Calculated properties

Formula; Symmetry; System; Functional; Remark; Result
VP₂O₇; C2/c, monoclinic; Ta(V), 1/4 substitution; HSE06 hybrid DFT; -; "calculated E_gap (HOMO-LUMO) 0.792 eV; net spin magnetic moment per cell 4 μB; highest spin moment of any atom 1.511 μB"
silver niobate; P2₁/c, monoclinic; -; SG4; doubtful; reciprocal of the direction-averaged inverse hole effective mass 2.108 m_0
Ca2Ru2O7; I41/amd; F substituting for O (next to 2 Ru), 1 in 28; r2SCAN meta-GGA; -; electronic density of states near the Fermi level (within about 0.4 eV) 0.587 states/eV per atom
Ga₃B₃NAs₅; P2, monoclinic; V(B) (q = 0) (next to 4 As), 24-atom cell, chemical potentials of the pure elements; r2SCAN meta-GGA; doubtful; formation enthalpy 0.28 eV